{"formula": "orthorhombic Ti4Ag2Al9Fe", "sg": "Cmmm", "case": "middle dopant pair", "xc": "MACE-MPA-0 (machine-learned potential)", "pair binding energy (negative = bound) [eV]": -0.090}